DFT results

CoAl in Pm-3m, in shear on (001) along [100], other stresses relaxed / DFT (r2SCAN) (remark: not checked against measurements; run without spin, though a magnetic state lies lower at the highest stress) / engineering shear strain γ at the ideal shear strength: 28 %
rutile GeO2 (P42/mnm) with Hf on 4.17% of the Ge sites (1.5×10²¹ cm⁻³), periodic array of neutral dopants, at the undoped r2SCAN lattice, no spin-orbit coupling / TASK on r2SCAN geometries (remark: not checked against measurements) / VBM shift upon doping, with host-core alignment: -0.017 eV / remaining spectral weight at the top of the valence band: 99 % / VBM weight on Hf: 0.0 % / ΔE_CBM (doped minus undoped, host cores aligned): 0.203 eV / band-unfolding weight of the CBM state: 94 % / percentage contribution of hafnium to the conduction band minimum (CBM): 0.5 %